Computed values

We ran PET-OMat-S (machine-learned potential) on Co₃NiPt₄Se₁₆ in P1, triclinic (remark: doubtful: it includes the strain energy of another functional's geometry) and found that its CoPtSe₄–NiPtSe₄ mixing energy (P1 endmembers as reference) is -2.156 meV/atom.
We ran DFT-r2SCAN on CoNiPt₂Se₈ in P1, triclinic (remark: doubtful: it includes the strain energy of another functional's geometry) and found that its CoPtSe₄–NiPtSe₄ mixing energy (P1 endmembers as reference) is -8.812 meV/atom.